TiV5 (P2/m) by PET-OMAD-S (machine-learned potential) => cell volume per atom 13.5 Å3/atom